[DFT-PBE] NiCo2TiSi2 in #31: ΔH_f = -0.61 eV atom⁻¹
[WC] Zn6SeSTe4 in C222 (remark: doubtful: it includes the strain energy of another functional's geometry): ΔH_f = -0.49 eV atom⁻¹